- KAlGeO4 [P31c]: GGA-PBEsol electron effective mass 0.45 mₑ
- AlB₇N₈ [#44]: GFN1-xTB (tight binding) (remark: doubtful: it relaxed to a cell whose proportions differ from the given one's by over 8%) electron effective mass 1.26 mₑ
- YScInN₃ [#12], at 12 GPa: r²SCAN electron effective mass 0.42 mₑ
- Ga₃PO₇ [#160], +2% biaxial strain in the (0001) plane: GGA-PBE electron effective mass 0.32 mₑ
- RbSr₂AsI₂ [#187]: rSCAN electron effective mass 0.27 mₑ
- rhombohedral tungsten disulfide, -3.6% biaxial strain in the (0001) plane, other dimensions held: MS2 electron effective mass 0.42 mₑ
- In2AlN3 [Cmc21], -2.4% biaxial strain in the (100) plane: PW91 electron effective mass 0.13 mₑ
- K6Si2O7 [P21/c], +4.5% biaxial strain in the (100) plane: GGA-PBE electron effective mass 0.47 mₑ
- ordered W₀.₂₅Mo₀.₇₅Te₂ [#44]: LDA (remark: doubtful) electron effective mass 0.49 mₑ
- cubic ruthenium tetroxide: rev-vdW-DF2 electron effective mass 2.38 mₑ
- MgCa₂TeO₆ [#225]: GGA-PBE electron effective mass 0.38 mₑ
- LaLuAl₂O₆ [#146], +0.5% biaxial strain in the (0001) plane: GGA-PBE (remark: doubtful) electron effective mass 5.80 mₑ